Calculated properties

Calculations on gaseous RuEt⁻ (triplet, anion of: ethylruthenium) with ωB97X-D3(BJ) yield a Hirshfeld partial charge on ruthenium of -0.56 e, a Hirshfeld charge of the ethyl ligand of -0.44 e, a Hirshfeld spin density on Ru of 1.98 and a Hirshfeld-integrated spin density on the ethyl moiety of 0.03. With one-shot HSE06 on r²SCAN+rVV10 orbitals and geometries, we obtain for a free-standing (111) slab of nonpolar orthorhombic (Pbcn) ZrO<sub>2</sub> with 5 cation layers (Miller indices referred to a 5.0 × 5.6 × 5.2 Å cell, NH substituted for O, 2 per 48 Å² surface cell on each side) (remark: not checked against measurements; the Pbcn crystal isn't quite a minimum; it may have no barrier to the lower form; sensitive to the arrangement of H; only metastable; the k-mesh can miss a band edge) an electron affinity (EA) based on the bulk conduction band edge, averaged over the top and bottom surfaces of 1.62 eV.